DFT results

crystal, symmetry, theory, remark, B_0 [GPa]
orthorhombic Ag3Ge, Pmmn, PET-MAD-S 1.6 (machine-learned potential), -, 95
rhombohedral Ga4Al3N2As5, R3m, PET-OMAD-S (machine-learned potential), -, 81
orthorhombic HfMo2N2, Immm, r²SCAN, -, 290
cubic Rb2MgCdF6, Fm-3m, PET-MAD-S 1.6 (machine-learned potential), -, 68
rhombohedral In2B2Al3P7, R3m, PET-OMat-S+D3(BJ) (machine-learned potential), -, 91
monoclinic Sn2BiTeSe3, C2, SevenNet-0 (machine-learned potential), -, 15
Sr3NiO, Pm-3m, vdW-DF2, -, 40
monoclinic Ge5Se7, C2/m, PET-OMat-S (machine-learned potential), doubtful: it relaxed to a cell whose proportions differ from the given one's by over 8%, 21
tetragonal InAl4As4Sb, I-4m2, PET-OMat-S (machine-learned potential), -, 59
Co2VSi2, I4/mmm, r²SCAN, "doubtful: a missing or small moment may come from starting with too little spin, or none", 204
VFeAu4, Cmmm, r²SCAN, doubtful, 136
Cs2HgF6, Fm-3m, PET-MAD-S 1.6 (machine-learned potential), -, 16